Simulation summary

DFT-r2SCAN gives Ti2Mo2Rh (I4/mmm) a R(450 nm) of 58 %, a R(550 nm) of 61 %, a R(633 nm) of 61 % and a R(650 nm) of 61 %.
DFT-r2SCAN gives CaAgGa (C2/m) a R(450 nm) of 58 %, a R(550 nm) of 62 %, a R(633 nm) of 67 % and a R(650 nm) of 66 %.
r2SCAN+rVV10 predicts that SrBi2Cu2O4Te2 (I4/mmm) has a R(450 nm) of 20 %, a R(550 nm) of 13 %, a R(633 nm) of 9 % and a R(650 nm) of 8 %.
DFT-r2SCAN gives tetragonal MnZnGa2 (No. 123) a R(450 nm) of 64 %, a R(550 nm) of 62 %, a R(633 nm) of 65 % and a R(650 nm) of 65 %.
DFT-r2SCAN gives tetragonal Ru5GaGe4 (No. 123) a R(450 nm) of 52 %, a R(550 nm) of 45 %, a R(633 nm) of 42 % and a R(650 nm) of 42 %.
DFT-r2SCAN predicts that monoclinic La3Pt8Ga3 (No. 12) has a R(450 nm) of 50 %, a R(550 nm) of 52 %, a R(633 nm) of 55 % and a R(650 nm) of 55 %.
DFT-r2SCAN gives cubic La3Ni3Sb4 (No. 220) a R(450 nm) of 46 %, a R(550 nm) of 41 %, a R(633 nm) of 42 % and a R(650 nm) of 42 %.
DFT-r2SCAN gives Sr4Ag2Ga (R-3m) a R(450 nm) of 46 %, a R(550 nm) of 58 %, a R(633 nm) of 68 % and a R(650 nm) of 70 %.
DFT-r2SCAN gives HfZnIn2 (P4/mmm) a R(450 nm) of 61 %, a R(550 nm) of 59 %, a R(633 nm) of 57 % and a R(650 nm) of 57 %.
DFT-r2SCAN gives tetragonal ZnIn4 (No. 87) a R(450 nm) of 92 %, a R(550 nm) of 92 %, a R(633 nm) of 91 % and a R(650 nm) of 91 %.
DFT-r2SCAN gives tetragonal La2AgGa7 (No. 115) a R(450 nm) of 61 %, a R(550 nm) of 61 %, a R(633 nm) of 61 % and a R(650 nm) of 61 %.
DFT-r2SCAN predicts that rhombohedral La4InGa2 (No. 166) has a R(450 nm) of 60 %, a R(550 nm) of 55 %, a R(633 nm) of 55 % and a R(650 nm) of 56 %.
DFT-r2SCAN gives hexagonal YIrP (No. 194) a R(450 nm) of 40 %, a R(550 nm) of 51 %, a R(633 nm) of 50 % and a R(650 nm) of 50 %.
DFT-r2SCAN gives TiAuZn2 (F-43m) a R(450 nm) of 36 %, a R(550 nm) of 42 %, a R(633 nm) of 49 % and a R(650 nm) of 50 %.
DFT-r2SCAN predicts that monoclinic HfZr2TaN4 (No. 10) has a R(450 nm) of 82 %, a R(550 nm) of 90 %, a R(633 nm) of 93 % and a R(650 nm) of 93 %.
DFT-r2SCAN gives Mg6ZnGa (I4/mmm) a R(450 nm) of 89 %, a R(550 nm) of 88 %, a R(633 nm) of 88 % and a R(650 nm) of 87 %.